{"formula": "Ag1 S1 Te1 Y1", "sg": "No. 166", "xc": "r²SCAN+rVV10", "mean atoms-in-molecules (AIM) charge on Ag [e]": 0.20, "mean atoms-in-molecules (AIM) charge on Y [e]": 1.98, "mean atoms-in-molecules (AIM) charge on Te [e]": -0.84, "mean atoms-in-molecules (AIM) charge on S [e]": -1.34}